Computed values

polar Pca2₁ Hf$_{0.5}$Zr$_{0.5}$O$_2$ with cation-site fractions of 3.12% Ge and 3.12% Ce, unstressed, disorder represented by a single Hf$_{15}$Zr$_{15}$GeCeO$_{64}$ quasirandom cell | r2SCAN+rVV10 | effective coordination number (ECN) of Ge: 5.7 | average bond distance of Ge to its bonded neighbors: 1.938 Å | effective coordination number (ECN) of Hf: 6.7 | average bond distance of Hf to its bonded neighbors: 2.130 Å | effective coordination number (ECN) of Zr: 6.6 | average bond distance of Zr to its bonded neighbors: 2.143 Å